Computed values

compound & symmetry & method & remark & result \\
\hline
Be6CdHgS8 & F-43m & GLLB-SC & - & mean electron effective mass 0.23 m_e \\
Ga3Al3Sb2PAs3 & #8 & B1WC & doubtful: it includes the strain energy of another functional's geometry & energy of mixing from GaAlPAs and GaAlSbAs in the R3m structure 0.066 meV/atom \\
Fe3PtNi2 & #65 & MACE-MPA-0 (machine-learned potential) & - & lowest optical phonon at the zone centre (negative if imaginary) 120.7 cm⁻¹ \\
Zr2Ti3C5 & R-3m & r²SCAN & - & lattice constant a 3.181 Å; lattice constant c 38.77 Å \\